First-principles data

PbK2TeO6 (R3) / r2SCAN meta-GGA / electron mass m* in the basal (ab) plane: 0.42 m₀ / effective mass of electrons along the crystallographic c axis: 0.96 m₀
Sb5(PO4)6 (P1) / r2SCAN meta-GGA / electron effective mass at 4° from c*: 11 m₀ / electron effective mass along a direction 8° from [110]: 21 m₀ / electron effective mass along a direction 6° from [1−10]: 30 m₀
C4H8Cl2O (C2/c) / r2SCAN+rVV10 / electron effective mass in a direction tilted 6 degrees from the c axis: 2.9 m₀ / me* along b: 14 m₀ / effective mass of electrons at an angle of 6° to the normal of the (100) plane: 15 m₀
PuIn2CsI6 (P1) / r2SCAN+rVV10 / electron effective mass along the a axis: 38 m₀
Ag3Rh2NpS6 (C2/m) / r2SCAN meta-GGA / electron effective mass along a direction 5° from [101]: 0.49 m₀ / me* along b: 0.68 m₀ / electron effective mass along [10−1]: 1.3 m₀
Na2BiCrF8 (Cmmm) / r2SCAN+U / effective mass of electrons along the crystallographic c axis: 1.0 m₀ / me* along b: 3.6 m₀ / electron effective mass along the a axis: 30 m₀
NiGeF6 (R-3) / r2SCAN+U / electron mass m* in the basal (ab) plane: 7.0 m₀ / effective mass of electrons along the crystallographic c axis: 29 m₀
TmTb2K3Se6 (C2/m) / r2SCAN+rVV10 / electron effective mass along the a axis: 0.45 m₀ / me* along b: 0.45 m₀ / me* (⊥ ab): 0.71 m₀